Calculated properties

DFT (r2SCAN) run on BaAu3Si (space group I4mm, #107), neutral C_i defect, supercell of 25 atoms finished: maximum host-atom displacement Δr_max = 0.357 Å
DFT (PBEsol) run on Ti4C3S (space group P63/mmc) finished: bulk modulus B0 = 225 GPa
DFT (PBEsol) run on MnCo3 (space group P-6m2, #187) (remark: doubtful) finished: bulk modulus B0 = 241 GPa
rVV10 run on Au8Sb (space group I4/mmm, #139), (110) surface plane, 12.6 Å slab finished: density of states within about 0.2 eV of the Fermi energy = 0.399 states/eV per atom
hybrid DFT (HSE06) run on Ba2TlNbO6 (space group R-3, #148), Rb_Ba defect, substituted fraction x = 1/8 (remark: doubtful) finished: net spin magnetisation per cell = 1 μ_B
r2SCAN+SOC run on Y4ZnGa3 (space group Pmm2, #25), Si_Ga defect (site 3 of 3), substituted fraction x = 1/12 finished: density of states within about 0.4 eV of the Fermi energy = 0.796 states/eV per atom
DFT (r2SCAN) run on Mg3HgTe4 (space group P-43m, #215), Ga_Hg defect, substituted fraction x = 1/4 finished: unit-cell edge length a = 6.489 Å, mean dopant–neighbour distance over the 4 closest atoms = 2.808 Å, ΔV_atom/V_atom = -0.104 %
DFT (LDA) run on Ti5In2Bi (space group I4/mmm, #139), (100) surface plane, 4.2 Å slab finished: work function = 4.2 eV